Simulation summary

formula & theory & remark & G0W0 conduction band offset relative to InP for the most stable surface [eV] \\
\hline
chalcopyrite MgGeP₂(110) & band alignment in G0W0 (on r2SCAN's bands) & about 0.3 eV more on a face of like energy & 0.68 \\